As₂Se₃ in non-crystalline form, reaction As-Se + HCl → As-Cl + H-Se of one molecule with one As-Se bond, single typical site: bond length 2.42 Å, As under attack with 3 Se neighbors, departing Se with 2 As neighbors and a bond angle of 100° / r2SCAN+rVV10 (remark: this method missed its lab check on reaction energies; a learned potential made the glass) / Gibbs energy of reaction ΔrG (25 °C, all partial pressures 1 bar): 0.76 eV / Gibbs energy of reaction ΔrG (400 °C, all partial pressures 1 bar): 1.31 eV / Gibbs energy of reaction ΔrG (900 °C, all partial pressures 1 bar): 2.01 eV
SnO₂ in non-crystalline form, reaction Sn-O + NH3 → Sn-NH2 + H-O of one molecule with one Sn-O bond, at one Sn–O–Sn linkage of 141°, 2.04 Å breaking bond selected for a low-energy final state, target Sn bonded to 6 O, leaving O to 2 Sn / r2SCAN+rVV10 (remark: this method missed its lab check on reaction energies; a learned potential made the glass; other bonds change too; the search is unsure in glasses with a metal) / Gibbs energy of reaction ΔrG (25 °C, all partial pressures 1 bar): -0.31 eV / Gibbs energy of reaction ΔrG (400 °C, all partial pressures 1 bar): 0.39 eV / Gibbs energy of reaction ΔrG (900 °C, all partial pressures 1 bar): 1.31 eV
GeSe₂ in non-crystalline form, reaction Se-Se + HBr → Se-Br + H-Se of one molecule with one Se-Se bond, typical homopolar bond of 2.35 Å, target Se with 1 Se and 1 Ge neighbours, departing Se with 1 Se and 1 Ge neighbours, making 91° with the bond / r2SCAN+rVV10 (remark: this method missed its lab check on reaction energies; a learned potential made the glass; includes a lasting rearrangement of the glass) / Gibbs energy of reaction ΔrG (25 °C, all partial pressures 1 bar): 0.65 eV / Gibbs energy of reaction ΔrG (400 °C, all partial pressures 1 bar): 1.18 eV / Gibbs energy of reaction ΔrG (900 °C, all partial pressures 1 bar): 1.86 eV
Si₂N₂O in non-crystalline form, reaction Si-N + HCl → Si-Cl + H-N of one molecule with one Si-N bond, one bond picked for low TS energy, r = 1.73 Å, attacked Si coordination: 1 O + 3 N, leaving N coordination: 3 Si (93°, 156° to the bond) / r2SCAN+rVV10 (remark: this method missed its lab check on reaction energies; a learned potential made the glass; the attacked bond doesn't fully break) / Gibbs energy of reaction ΔrG (25 °C, all partial pressures 1 bar): 0.61 eV / Gibbs energy of reaction ΔrG (400 °C, all partial pressures 1 bar): 1.23 eV / Gibbs energy of reaction ΔrG (900 °C, all partial pressures 1 bar): 2.03 eV
hydrogenated amorphous silicon carbide (a-SiC:H, 42 at.% H, Si₄₀C₄₄H₆₀ cell), reaction Si-C + HCl → Si-Cl + H-C of one molecule with one Si-C bond, single 1.9 Å bond chosen for low ETS, 4 C around the attacked Si and 4 Si around the leaving C, whose other bonds make 84°, 104° and 136° with this one / r2SCAN+rVV10 (remark: this method missed its lab check on reaction energies; the glass is a bond-switching model) / Gibbs energy of reaction ΔrG (25 °C, all partial pressures 1 bar): 0.58 eV / Gibbs energy of reaction ΔrG (400 °C, all partial pressures 1 bar): 1.19 eV / Gibbs energy of reaction ΔrG (900 °C, all partial pressures 1 bar): 1.98 eV
a-Si:H with 10 at.% H (H₁₂Si₁₀₈ model), reaction Si-Si + HCl → Si-Cl + H-Si of one molecule with one Si-Si bond, local geometry of one bond chosen for a low-lying saddle point: length 2.29 Å, target Si attached to 4 Si, departing Si attached to 4 Si at 62°, 111° and 138° relative to the bond / r2SCAN+rVV10 (remark: this method missed its lab check on reaction energies; a learned potential made the glass; other bonds change too; some cells of the glass have a lower form; the attacked bond doesn't fully break) / Gibbs energy of reaction ΔrG (25 °C, all partial pressures 1 bar): -0.43 eV / Gibbs energy of reaction ΔrG (400 °C, all partial pressures 1 bar): 0.13 eV / Gibbs energy of reaction ΔrG (900 °C, all partial pressures 1 bar): 0.84 eV
GeSe in non-crystalline form, reaction Ge-Ge + H2S → Ge-SH + H-Ge of one molecule with one Ge-Ge bond, one bond selected for low TS energy, r = 2.59 Å, CN(attacked Ge) = 3 Se + 1 Ge, CN(leaving Ge) = 2 Se + 2 Ge, angles to the bond at the leaving atom 95°, 100° and 168° / r2SCAN+rVV10 (remark: this method missed its lab check on reaction energies; a learned potential made the glass; other bonds change too) / Gibbs energy of reaction ΔrG (25 °C, all partial pressures 1 bar): 1.08 eV / Gibbs energy of reaction ΔrG (400 °C, all partial pressures 1 bar): 1.69 eV / Gibbs energy of reaction ΔrG (900 °C, all partial pressures 1 bar): 2.45 eV
Nb₂O₅ in non-crystalline form, reaction Nb-O + H2S → Nb-SH + H-O of one molecule with one Nb-O bond, single typical site: bond length 1.94 Å, Nb under attack with 7 O neighbors, departing O with 2 Nb neighbors and a bond angle of 166° / r2SCAN+rVV10 (remark: this method missed its lab check on reaction energies; a learned potential made the glass; other bonds change too; the search is unsure in glasses with a metal; the attacked bond doesn't fully break) / Gibbs energy of reaction ΔrG (25 °C, all partial pressures 1 bar): 0.92 eV / Gibbs energy of reaction ΔrG (400 °C, all partial pressures 1 bar): 1.60 eV / Gibbs energy of reaction ΔrG (900 °C, all partial pressures 1 bar): 2.47 eV
SiOₓ glass (x = 1.75, simulated as Si₄₀O₇₀), reaction Si-O + HBr → Si-Br + H-O of one molecule with one Si-O bond, single typical site: bond length 1.63 Å, Si under attack with 4 O neighbors, departing O with 2 Si neighbors and a bond angle of 137° / r2SCAN+rVV10 (remark: this method missed its lab check on reaction energies; the glass is a bond-switching model) / Gibbs energy of reaction ΔrG (25 °C, all partial pressures 1 bar): 1.99 eV / Gibbs energy of reaction ΔrG (400 °C, all partial pressures 1 bar): 2.57 eV / Gibbs energy of reaction ΔrG (900 °C, all partial pressures 1 bar): 3.30 eV
LaAlO₃ in non-crystalline form, reaction Al-O + H2S → Al-SH + H-O of one molecule with one Al-O bond, at one 1.8 Å bond picked for a low transition state and for a low product, with the attacked Al bonded to 4 O, and the leaving O to 1 Al and 2 La at angles of 105° and 107° to the bond / r2SCAN+rVV10 (remark: this method missed its lab check on reaction energies; a learned potential made the glass; other bonds change too; the search is unsure in glasses with a metal; the molecule falls apart with no barrier; the attacked bond doesn't fully break; includes a lasting rearrangement of the glass) / Gibbs energy of reaction ΔrG (25 °C, all partial pressures 1 bar): 0.70 eV / Gibbs energy of reaction ΔrG (400 °C, all partial pressures 1 bar): 1.36 eV / Gibbs energy of reaction ΔrG (900 °C, all partial pressures 1 bar): 2.19 eV
InGaZnO₄ in non-crystalline form, reaction Zn-O + HCl → Zn-Cl + H-O of one molecule with one Zn-O bond, one Zn–O bond (2.05 Å, chosen for a low saddle-point energy), Zn under attack 4-fold coordinated by O, leaving O shared by 2 Ga and 2 Zn at 99°, 113° and 126° to the bond / r2SCAN+rVV10 (remark: this method missed its lab check on reaction energies; a learned potential made the glass; other bonds change too; the search is unsure in glasses with a metal; the molecule falls apart with no barrier) / Gibbs energy of reaction ΔrG (25 °C, all partial pressures 1 bar): 0.19 eV / Gibbs energy of reaction ΔrG (400 °C, all partial pressures 1 bar): 0.78 eV / Gibbs energy of reaction ΔrG (900 °C, all partial pressures 1 bar): 1.54 eV